First-principles data

1. cassiterite (SnO2), Au dopant on a Sn site (Au(Sn)), charge -1, spin 1, about D2h symmetry, nucleus: Sn with 6 O at 2.02 to 2.08 Å, 3.2 Å from the atom with the most spin, mean of 2 alike: r2SCAN on HSE06 geometries (remark: the ground state is unsure; the isotropic part lacks core polarization) isotropic ¹¹⁹Sn hyperfine coupling a 84.0 MHz, axial ¹¹⁹Sn hyperfine coupling b (A∥ = a + 2b) -4.14 MHz